HSE12 run on In4AlAs3Sb2(11-20) surface [R3m, #160], 4.4 Å film finished: theoretical VBM–CBM gap = 2.24 eV
r2SCAN run on Cd5Zn5S8Te2 [P1], Tl substituting for Cd (site 5 of 5), 1 in 10 finished: substitution energy E_sub = 1.75 eV
PBEsol run on Ca2AgBiS4 [P2/m, #10] finished: mean atomic volume = 22.2 Å3/atom
HSE12s+SOC run on Sr2Ta2O7(110) surface [C2/m, #12], 11.2 Å film finished: theoretical VBM–CBM gap = 5.66 eV; vs experimental value: bulk Sr2Ta2O7 (Cmcm): band gap = 4.5 eV